Calculated properties

Task: estimate the PBEsol result for the band of the antisymmetric N-H stretch of weakly hydrogen-bonded NH2 bonded to Al (2 modes per cell) at the reacting site before the step N-H* + SiMe3(NMe2) → N-SiMe3* + HNMe2 on (NH₂ + H)/AlN(101̄0) at full coverage (one NH₂ atop each surface Al, one H atop each surface N) (slab model with a cell area of 0.9 nm²).
Answer: intensity-weighted mean harmonic frequency 3466 1/cm

Task: estimate the rev-vdW-DF2//r2SCAN+rVV10 result for the reaction H2S(g) → SH* + H* (dissociative adsorption) at two bonded surface atoms (bare Ge and bare Ge) on otherwise H-covered Ge(110) (1.36 nm² cell) (remark: not checked against measurements).
Answer: adsorption energy prior to reaction, negative for binding -0.61 eV and product energy referenced to the separated reactants -1.45 eV

Task: estimate the r2SCAN+rVV10 result for a surface Cu atom (bonded to 9 Cu, and to Cl and P of the adsorbate; 0.2 Å above the adsorbate-free surface's top heavy atom) beside reacted PCl3 (split into P (on Cu) and 3 × Cl (on Cu)) on bare (111)-oriented copper surface (adsorbed at an areal density of 1.14/nm²) (remark: other products may be lower).
Answer: length of the shortest copper–copper bond 2.47 Å, maximum Cu–Cu bond length 2.70 Å, d(Cu–Cl_ads) 2.40 Å and d(Cu–P_ads) 2.65 Å

Task: estimate the B2GP-PLYP-D3(BJ)//ωB97X-D3(BJ) result for the gas-phase dissociation BH2Et → BHEt + H (remark: not checked against measurements).
Answer: D_0 4.36 eV

Q: What does PBEsol give for rhombohedral La₂CCl (space group R3̄m) (geometry optimized at the r²SCAN level)?
A: The mean Fermi velocity v_F is 5.09 ×10⁵ m/s.

Task: estimate the PBE0-D3(BJ) result for the gas-phase reaction AlMe2(NHEt) → AlMe2 + NHEt (remark: not checked against measurements).
Answer: bond-breaking enthalpy at 298 K 403.8 kJ mol⁻¹ and ΔS_rxn at 298 K and 1 bar 170 J/(mol K)

Q: What does r2SCAN give for an O atom (bonded to 1 Ga and 3 Zn; 3.39 Å from the defect) at an O vacancy holding one H (charge +1; as H on metal; the missing O was bonded to 2 In and 2 Zn; nearest metals In at 2.2 Å, Zn at 2.3 Å, Zn at 3.2 Å, In at 3.3 Å and Ga at 3.5 Å) in amorphous InGaZnO4 of low density (5.24 g/cm³) (remark: not checked against measurements; a learned potential made the glass; includes a lasting rearrangement of the glass; without the cell's charged background, about 0.2 eV higher per unit of positive charge; with the core hole its sign may differ)?
A: The initial-state contribution to the O 1s binding energy shift from the average over O atoms in the defect-free film is 0.04 eV and the ΔE_B(O 1s, initial state) with respect to the same site in the defect-free cell is 0.03 eV.

Q: What does r2SCAN give for H trapped at a vacancy of Ta in cubic tantalum carbide (TaC) (space group Fm3̄m) (H in 1-fold C coordination)?
A: The H vibrational energy ħω (lowest of three modes, frozen host lattice) is 69 meV, the intermediate ħω of the three localized H modes in a rigid host lattice is 69 meV and the highest vibrational mode energy ħω of H (host atoms fixed) is 356 meV.